Simulation summary

DFT (PBEsol) predicts that Cu2ZnGeS3Te in P1, #1 (under 2 GPa) has a volume per atom of 19.7 Å³/atom.
OFR2 predicts that TiSiP in P4/nmm, #129 (+1.5% [110] uniaxial strain, lateral dimensions fixed) has a mean density of states in a window of roughly ±0.2 eV centred on EF of 0.362 states/eV per atom.
mBJ gives CuCdHgGaTe4 in I-4, #82 a calculated energy gap of 0.83 eV.
PET-OMat-S (machine-learned potential) gives PtGe2SeTe2 in Imm2, #44 a volume per atom of 26.1 Å³/atom.